Relaxed structures from a DFT study of Ag on Si's site in SiC (F-43m)

They can include metastable forms and reference structures, such as a clean host or a free molecule. Learned potentials proposed many of the starting structures, and made any amorphous part.

A periodic cell (AgC256Si255, charge +1, net moment 2 μB), relaxed in r2SCAN:
512
Lattice="0 17.4268 0 -17.4268 0 0 0 0 17.4268" pbc="T T T"
Si -13.063 0.002 0.001
Si -8.713 0.001 0
Ag -0.007 0.009 0.006
Si -10.889 2.182 -0.001
Si -6.538 2.18 -0.001
Si -2.205 2.203 0.008
Si -8.713 4.359 -0.001
Si -4.368 4.368 0.003
Si -15.247 6.538 -0.001
Si -10.887 6.541 -0.001
Si -6.539 6.539 0.001
Si -2.18 6.537 -0.001
Si -13.069 8.714 0
Si -8.714 8.714 0.001
Si -4.359 8.713 -0.001
Si -0.001 8.713 0
Si -15.248 10.889 0.001
Si -10.889 10.889 0.003
Si -6.541 10.887 -0.001
Si -2.182 10.889 0
Si -13.059 13.06 0.01
Si -8.714 13.069 0
Si -0.003 13.064 0.002
Si -15.223 15.225 0.032
Si -10.889 15.248 0.001
Si -6.538 15.247 -0.001
C -11.98 1.091 1.09
C -7.625 1.09 1.089
C -3.271 1.088 1.089
C -14.132 3.294 1.093
C -9.802 3.269 1.089
C -5.448 3.269 1.089
C -1.089 3.268 1.088
C -16.337 5.446 1.089
C -7.625 5.447 1.089
C -3.269 5.447 1.089
C -11.972 5.455 1.09
C -14.159 7.625 1.089
C -9.801 7.627 1.09
C -5.447 7.625 1.089
C -1.09 7.624 1.089
C -16.338 9.803 1.09
C -11.98 9.802 1.09
C -7.627 9.801 1.09
C -3.269 9.802 1.089
C -14.158 11.978 1.092
C -9.802 11.98 1.09
C -5.455 11.972 1.09
C -1.091 11.98 1.09
C -3.295 14.133 1.094
C -16.338 14.152 1.096
C -11.978 14.157 1.092
C -7.625 14.158 1.09
C -14.15 16.337 1.096
C -9.803 16.338 1.09
C -5.447 16.336 1.089
C -16.174 1.224 1.226
C -1.23 16.178 1.229
Si -10.889 0 2.181
Si -6.538 0 2.179
Si -2.208 0.007 2.207
Si -13.06 2.184 2.184
Si -8.713 2.18 2.179
Si -4.364 2.182 2.182
Si -0.009 2.203 2.204
Si -15.241 4.367 2.18
Si -10.888 4.361 2.18
Si -6.538 4.359 2.18
Si -2.183 4.362 2.182
Si -13.066 6.54 2.179
Si -8.713 6.537 2.179
Si -4.359 6.538 2.18
Si 0 6.537 2.179
Si -15.248 8.713 2.179
Si -10.89 8.714 2.18
Si -6.537 8.713 2.179
Si -2.18 8.713 2.179
Si -13.067 10.888 2.182
Si -8.714 10.89 2.18
Si -4.361 10.888 2.18
Si -0.001 10.889 2.181
Si -15.244 13.061 2.188
Si -10.888 13.067 2.182
Si -6.54 13.066 2.18
Si -2.185 13.06 2.184
Si -17.42 15.216 2.215
Si -13.059 15.243 2.188
Si -8.713 15.248 2.18
Si -4.368 15.241 2.181
Si -15.213 17.417 2.216
C -14.132 1.094 3.294
C -9.802 1.09 3.269
C -5.449 1.09 3.269
C -1.09 1.088 3.27
C -16.327 3.284 3.284
C -11.975 3.272 3.271
C -7.625 3.269 3.268
C -3.269 3.268 3.268
C -9.801 5.448 3.269
C -5.447 5.447 3.268
C -1.09 5.448 3.268
C -14.155 5.451 3.271
C -16.338 7.625 3.268
C -11.979 7.626 3.269
C -7.625 7.625 3.268
C -3.269 7.625 3.268
C -14.159 9.801 3.269
C -9.803 9.802 3.269
C -5.448 9.801 3.269
C -1.09 9.802 3.268
C -16.337 11.976 3.272
C -11.98 11.98 3.269
C -7.626 11.979 3.269
C -3.272 11.975 3.271
C -1.095 14.133 3.294
C -14.157 14.157 3.271
C -9.801 14.158 3.269
C -5.452 14.155 3.271
C -16.334 16.334 3.274
C -11.976 16.337 3.272
C -7.625 16.337 3.268
C -3.287 16.328 3.286
Si -8.713 0 4.358
Si -4.37 0.003 4.369
Si -15.241 2.181 4.367
Si -10.887 2.18 4.36
Si -6.538 2.18 4.359
Si -2.183 2.182 4.363
Si -13.067 4.36 4.36
Si -8.713 4.359 4.358
Si -4.359 4.359 4.358
Si -0.004 4.368 4.367
Si -15.247 6.539 4.359
Si -10.89 6.537 4.358
Si -6.536 6.536 4.358
Si -2.181 6.538 4.358
Si -13.068 8.714 4.359
Si -8.714 8.713 4.358
Si -4.359 8.713 4.358
Si 0 8.713 4.358
Si -15.246 10.888 4.36
Si -10.891 10.89 4.359
Si -6.537 10.89 4.358
Si -2.181 10.888 4.36
Si -17.425 13.054 4.373
Si -13.067 13.067 4.361
Si -8.714 13.068 4.359
Si -4.361 13.067 4.36
Si -15.243 15.243 4.367
Si -10.887 15.246 4.361
Si -6.539 15.247 4.36
Si -2.182 15.241 4.367
Si -13.053 17.424 4.374
Si 0.001 17.425 4.362
C -16.337 1.09 5.446
C -7.625 1.09 5.447
C -3.27 1.09 5.448
C -9.801 3.27 5.448
C -5.447 3.268 5.446
C -1.09 3.269 5.447
C -11.979 5.448 5.447
C -7.624 5.447 5.446
C -3.269 5.447 5.446
C -14.158 7.626 5.448
C -9.802 7.625 5.447
C -5.447 7.624 5.446
C -1.09 7.625 5.446
C -16.338 9.801 5.448
C -11.981 9.803 5.447
C -7.625 9.802 5.447
C -3.27 9.801 5.447
C -14.159 11.979 5.448
C -9.803 11.98 5.447
C -5.449 11.979 5.448
C -11.98 14.158 5.448
C -7.626 14.158 5.448
C -9.801 16.337 5.448
C -1.09 16.336 5.446
C -11.972 1.091 5.455
C -14.155 3.272 5.451
C -16.336 5.451 5.45
C -1.091 11.972 5.455
C -16.336 14.155 5.451
C -3.272 14.155 5.451
C -14.156 16.336 5.451
C -5.452 16.336 5.451
Si -15.247 0 6.538
Si -10.887 0 6.54
Si -6.54 0.001 6.539
Si -2.18 0 6.537
Si -13.066 2.18 6.539
Si -8.713 2.18 6.536
Si -4.36 2.18 6.537
Si 0 2.18 6.537
Si -15.247 4.36 6.538
Si -10.89 4.359 6.536
Si -6.536 4.359 6.535
Si -2.181 4.359 6.537
Si -13.069 6.537 6.536
Si -8.714 6.536 6.536
Si -4.359 6.536 6.535
Si -0.002 6.539 6.538
Si -15.248 8.714 6.537
Si -10.891 8.714 6.536
Si -6.536 8.713 6.536
Si -2.18 8.713 6.536
Si -13.069 10.891 6.537
Si -8.714 10.891 6.536
Si -4.359 10.89 6.536
Si 0 10.887 6.54
Si -15.246 13.067 6.539
Si -10.891 13.069 6.537
Si -6.537 13.068 6.536
Si -2.181 13.066 6.539
Si -13.067 15.246 6.539
Si -8.714 15.247 6.537
Si -4.361 15.247 6.538
Si 0 15.247 6.537
C -14.158 1.09 7.624
C -9.801 1.09 7.626
C -5.448 1.09 7.624
C -1.09 1.09 7.624
C -16.338 3.269 7.624
C -11.979 3.27 7.625
C -7.625 3.269 7.624
C -3.269 3.269 7.624
C -14.158 5.449 7.625
C -9.802 5.448 7.624
C -5.447 5.447 7.624
C -1.09 5.447 7.624
C -16.337 7.626 7.625
C -11.981 7.626 7.625
C -7.625 7.625 7.624
C -3.269 7.625 7.624
C -14.159 9.803 7.625
C -9.803 9.803 7.625
C -5.448 9.802 7.624
C -1.091 9.801 7.626
C -16.338 11.979 7.626
C -11.981 11.981 7.625
C -7.626 11.98 7.625
C -3.27 11.979 7.625
C -14.159 14.158 7.627
C -9.803 14.159 7.625
C -5.449 14.158 7.625
C -1.09 14.158 7.625
C -16.338 16.338 7.624
C -11.98 16.338 7.626
C -7.627 16.337 7.626
C -3.269 16.337 7.624
Si -13.069 0.001 8.713
Si -8.714 0 8.713
Si -4.359 0 8.712
Si -0.001 0.001 8.713
Si -15.248 2.18 8.712
Si -10.89 2.181 8.713
Si -6.537 2.18 8.712
Si -2.18 2.18 8.712
Si -13.068 4.36 8.713
Si -8.714 4.359 8.713
Si -4.359 4.359 8.712
Si 0 4.359 8.712
Si -15.248 6.538 8.713
Si -10.891 6.537 8.713
Si -6.536 6.536 8.713
Si -2.18 6.537 8.712
Si -13.07 8.714 8.714
Si -8.714 8.714 8.713
Si -4.359 8.713 8.713
Si -0.002 8.714 8.713
Si -15.248 10.891 8.714
Si -10.892 10.892 8.714
Si -6.537 10.891 8.713
Si -2.181 10.89 8.713
Si -13.069 13.069 8.714
Si -8.715 13.069 8.714
Si -4.36 13.068 8.713
Si -0.001 13.069 8.713
Si -15.248 15.248 8.713
Si -10.891 15.248 8.714
Si -6.538 15.247 8.713
Si -2.181 15.248 8.712
C -16.338 1.09 9.801
C -11.98 1.091 9.801
C -7.627 1.09 9.8
C -3.27 1.09 9.801
C -14.158 3.27 9.8
C -9.803 3.27 9.802
C -5.448 3.27 9.8
C -1.09 3.269 9.801
C -16.338 5.449 9.8
C -11.98 5.448 9.802
C -7.625 5.448 9.802
C -3.27 5.448 9.8
C -14.159 7.626 9.802
C -9.803 7.626 9.802
C -5.448 7.625 9.802
C -1.091 7.627 9.8
C -16.338 9.803 9.802
C -11.981 9.804 9.803
C -7.626 9.803 9.802
C -3.27 9.802 9.802
C -14.159 11.981 9.803
C -9.804 11.981 9.803
C -5.448 11.98 9.802
C -1.091 11.98 9.801
C -16.339 14.159 9.802
C -11.981 14.159 9.803
C -7.626 14.159 9.802
C -3.27 14.158 9.8
C -14.159 16.338 9.802
C -9.803 16.338 9.802
C -5.449 16.337 9.8
C -1.091 16.338 9.802
Si -15.248 0.002 10.888
Si -10.889 0.003 10.888
Si -6.541 0 10.886
Si -2.182 0 10.888
Si -13.067 2.183 10.887
Si -8.714 2.181 10.889
Si -4.361 2.18 10.886
Si 0 2.182 10.888
Si -15.246 4.362 10.886
Si -10.89 4.36 10.89
Si -6.537 4.359 10.889
Si -2.18 4.361 10.887
Si -13.069 6.538 10.89
Si -8.714 6.537 10.89
Si -4.359 6.537 10.889
Si 0 6.541 10.886
Si -15.248 8.715 10.891
Si -10.892 8.715 10.891
Si -6.537 8.714 10.89
Si -2.181 8.714 10.889
Si -13.071 10.892 10.891
Si -8.715 10.892 10.891
Si -4.36 10.89 10.89
Si -0.004 10.889 10.888
Si -15.249 13.069 10.888
Si -10.892 13.07 10.891
Si -6.538 13.069 10.89
Si -2.183 13.067 10.887
Si -13.069 15.25 10.888
Si -8.715 15.248 10.89
Si -4.362 15.246 10.886
Si -0.002 15.248 10.888
C -14.157 1.093 11.976
C -9.802 1.091 11.979
C -5.456 1.091 11.971
C -1.091 1.091 11.979
C -16.337 3.273 11.975
C -11.98 3.27 11.979
C -7.626 3.27 11.978
C -3.272 3.272 11.974
C -14.158 5.449 11.979
C -9.803 5.448 11.98
C -5.448 5.448 11.978
C -1.091 5.455 11.971
C -16.338 7.627 11.979
C -11.981 7.626 11.98
C -7.626 7.626 11.98
C -3.27 7.626 11.978
C -14.16 9.804 11.98
C -9.804 9.804 11.981
C -5.448 9.803 11.98
C -1.091 9.802 11.98
C -16.338 11.979 11.978
C -11.982 11.982 11.981
C -7.626 11.981 11.98
C -3.27 11.98 11.979
C -14.159 14.159 11.979
C -9.804 14.159 11.98
C -5.449 14.158 11.979
C -1.093 14.157 11.977
C -16.339 16.339 11.979
C -11.978 16.338 11.977
C -7.627 16.338 11.979
C -3.273 16.337 11.975
Si -13.058 0.01 13.057
Si -8.714 0.001 13.068
Si -0.002 0.002 13.062
Si -15.242 2.189 13.058
Si -10.888 2.183 13.066
Si -6.54 2.18 13.065
Si -2.185 2.184 13.059
Si -17.424 4.374 13.053
Si -13.067 4.362 13.066
Si -8.714 4.36 13.067
Si -4.36 4.36 13.066
Si -15.246 6.54 13.067
Si -10.891 6.538 13.068
Si -6.537 6.537 13.068
Si -2.18 6.54 13.065
Si -13.07 8.715 13.069
Si -8.715 8.714 13.069
Si -4.36 8.714 13.067
Si -0.001 8.714 13.068
Si -15.25 10.89 13.068
Si -10.892 10.892 13.07
Si -6.538 10.891 13.068
Si -2.183 10.888 13.067
Si -13.07 13.07 13.069
Si -8.715 13.069 13.068
Si -4.362 13.067 13.066
Si -0.011 13.06 13.058
Si -15.248 15.25 13.061
Si -10.889 15.25 13.068
Si -6.54 15.246 13.066
Si -2.189 15.243 13.058
Si -4.375 17.424 13.052
C -16.336 1.096 14.148
C -3.295 1.094 14.131
C -1.094 3.294 14.131
C -16.333 14.147 14.145
C -14.144 16.334 14.143
C -1.097 16.337 14.149
C -11.977 1.093 14.156
C -7.625 1.09 14.158
C -14.157 3.272 14.156
C -9.801 3.27 14.157
C -5.452 3.272 14.154
C -11.98 5.449 14.158
C -7.626 5.449 14.157
C -16.336 5.451 14.155
C -3.272 5.451 14.154
C -14.159 7.627 14.158
C -9.803 7.626 14.158
C -5.448 7.626 14.157
C -1.09 7.625 14.158
C -16.339 9.803 14.159
C -11.981 9.804 14.159
C -7.626 9.803 14.158
C -3.27 9.801 14.158
C -14.159 11.98 14.158
C -9.804 11.981 14.159
C -5.449 11.979 14.158
C -1.093 11.978 14.157
C -11.98 14.159 14.158
C -7.628 14.158 14.158
C -3.272 14.157 14.156
C -9.803 16.338 14.158
C -5.452 16.336 14.155
Si -15.22 0.032 15.219
Si -10.889 0.002 15.247
Si -6.538 0 15.246
Si -17.418 2.214 15.212
Si -13.059 2.189 15.242
Si -8.713 2.18 15.247
Si -4.368 2.181 15.24
Si -15.243 4.366 15.242
Si -10.887 4.362 15.245
Si -6.539 4.36 15.246
Si -2.181 4.367 15.24
Si -13.067 6.54 15.245
Si -8.714 6.538 15.247
Si -4.36 6.539 15.246
Si 0 6.538 15.246
Si -15.248 8.714 15.248
Si -10.891 8.715 15.247
Si -6.537 8.714 15.247
Si -2.18 8.713 15.247
Si -13.069 10.89 15.249
Si -8.715 10.891 15.247
Si -4.361 10.888 15.245
Si -0.002 10.889 15.247
Si -15.249 13.062 15.248
Si -10.889 13.069 15.249
Si -6.54 13.067 15.246
Si -2.189 13.061 15.243
Si -13.062 15.25 15.247
Si -8.714 15.248 15.247
Si -4.368 15.243 15.242
Si -0.033 15.224 15.222
Si -2.217 17.417 15.212
C -1.227 1.224 16.173
C -16.205 16.211 16.204
C -14.15 1.096 16.336
C -9.802 1.09 16.337
C -5.447 1.09 16.336
C -16.334 3.273 16.333
C -11.976 3.273 16.336
C -7.625 3.269 16.337
C -3.285 3.284 16.326
C -9.801 5.449 16.337
C -1.09 5.446 16.336
C -14.156 5.451 16.335
C -5.451 5.451 16.335
C -16.338 7.625 16.337
C -11.98 7.627 16.337
C -7.626 7.626 16.336
C -3.269 7.625 16.337
C -14.16 9.803 16.338
C -9.803 9.803 16.337
C -5.449 9.801 16.337
C -1.091 9.803 16.337
C -16.339 11.981 16.338
C -11.979 11.979 16.337
C -7.627 11.979 16.337
C -3.273 11.976 16.336
C -14.146 14.147 16.332
C -9.803 14.159 16.338
C -5.452 14.155 16.336
C -1.097 14.152 16.337
C -11.98 16.339 16.338
C -7.625 16.338 16.337
C -3.275 16.334 16.333
Si -15.214 2.214 17.417
Si -13.054 4.374 17.423
Si 0.002 4.361 17.424
Si -4.374 13.054 17.424
Si -2.216 15.216 17.419
Si -4.363 17.425 17.425
